Q: What does DFT-r2SCAN give for Gd2Zn2SbAsO2 in P4mm, No. 99?
A: The Bader partial charge averaged over Gd sites is 2.04 e, the Bader partial charge averaged over Zn sites is 0.43 e, the Bader partial charge averaged over Sb sites is -1.00 e, the Bader partial charge averaged over As sites is -1.19 e and the Bader partial charge averaged over O sites is -1.38 e.